r²SCAN predicts that Ta2CaO6 [C2/m, No. 12] has a cell parameter a of 9.977 Å, a lattice constant b of 3.817 Å, a unit cell dimension c of 7.241 Å, a D_calc of 6.679 g/cm3, a mean nearest-neighbour (NN) spacing of 1.923 Å and a β (conventional cell) of 116.1 degrees.
MACE-MPA-0 (machine-learned potential) predicts that Lu2TeH4 [R-3m] has a lowest zone-center optical phonon frequency (negative if imaginary) of 66.23 cm^-1.
PBE0 gives 2H-CuYO2 [P6_3/mmc, No. 194] a computed minimum direct band gap of 4.951 eV.
OFR2 gives ScGa4AlSb6 [P3m1] an electron effective mass m* of 0.44 m0.
r²SCAN gives ordered CdS0.2Se0.8 [R3m, No. 160] a lowest zone-center optical phonon frequency (negative if imaginary) of 24.45 cm^-1.
AFQMC gives NiAs-type MgSe a cohesive energy per atom of 3.597 eV per atom. In the lab, MgSe (phase not stated) shows a cohesive energy of 662 kJ/mol (heats of formation).
GGA-PBEsol gives Al2InScN4 [R-3m, No. 166] (-2.4% (0001) biaxial strain) a strain energy per atom of 21.04 meV/atom and a ⟨σ∥⟩ (tension positive) of -14.24 GPa.
r²SCAN predicts that NbTl3S4 [I-43m, No. 217] (remark: without LO-TO splitting) has an ω_max(Γ) of 418 cm^-1.
MS2 gives V6Pb2BaO18 [C2, No. 5] (remark: doubtful: it includes the strain energy of another functional's geometry) a mixing energy relative to BaV2O6 and PbV2O6 in the C222 structure of -0.867 meV/atom.
HSE gives ordered Sn0.5Ge0.5O [P4/nmm, No. 129] a computed minimum direct band gap of 2.655 eV.
LDA predicts that AsSbOS2 [P4/nmm] (remark: doubtful: it includes the strain energy of another functional's geometry) has a formation energy of -0.51 eV per atom.
mBEEF gives Nb2Ru2CN [Imm2] a density of electronic states g(E) within roughly 0.2 eV on either side of the Fermi level of 0.763 states/eV per atom.